DFT results

Crystal  Case  Theory  Remark  Thermochemical threshold energy at 0 K [eV]
gas-phase dissociative electron attachment e⁻ + Ga(EtCp)Me2 → GaMe2 + EtCp⁻  -  r²SCAN-D4//ωB97X-D3(BJ)  not checked against measurements  1.20
the gas-phase dissociative electron attachment e⁻ + C2F5CH2OH → CF3CFCH2OH + F⁻  parent molecule: 2,2,3,3,3-pentafluoro-1-propanol  ωB97M-V//ωB97X-D3(BJ)  not checked against measurements  1.73
the gas-phase dissociative electron attachment e⁻ + WF4Cl → WF3Cl⁻ + F  -  PBE0-D3(BJ)//ωB97X-D3(BJ)  not checked against measurements  2.60
dissociative electron attachment to gas-phase InCl2(OH) yielding Cl⁻ and InCl(OH)  -  ωB97M-V//ωB97X-D3(BJ)  not checked against measurements  0.15
dissociative ionization of gaseous SiHFBr2 into SiHFBr + Br⁺ + 2 e⁻ by electron impact  -  ωB97M-V//ωB97X-D3(BJ)  not checked against measurements  15.75
the gas-phase dissociative electron attachment e⁻ + Si(NHtBu)2 → Si(NHtBu)⁻ + NHtBu  -  r²SCAN-D4//ωB97X-D3(BJ)  not checked against measurements; a ground state's spin is unsure  3.48
LaCl⁻ formation by electron attachment to gas-phase LaCl2 with loss of a neutral chlorine atom  -  r²SCAN-D4//ωB97X-D3(BJ)  not checked against measurements  4.31
the gas-phase dissociative electron attachment e⁻ + Rh(MeCp)2 → Rh(MeCp) + MeCp⁻  -  ωB97M-V//ωB97X-D3(BJ)  not checked against measurements  2.12
dissociative ionization of gaseous SiFClBrI into SiClBrI + F⁺ + 2 e⁻ by electron impact  -  B2GP-PLYP-D3(BJ)//ωB97X-D3(BJ)  not checked against measurements  23.66
the gas-phase dissociative ionization e⁻ + SiMe2(NC4H8) → SiMe(NC4H8) + CH3⁺ + 2 e⁻  ligand: pyrrolidino  B2GP-PLYP-D3(BJ)//ωB97X-D3(BJ)  not checked against measurements  11.79
gas-phase ion-pair formation e⁻ + IrCp(CO)(PF3) → IrCp(CO)⁺ + PF3⁻ + e⁻  -  PBE0-D3(BJ)//ωB97X-D3(BJ)  not checked against measurements  10.18
process e⁻ + Si(CF3)F → SiF⁻ + CF3 (DEA, gas phase)  -  B2GP-PLYP-D3(BJ)//ωB97X-D3(BJ)  not checked against measurements  2.15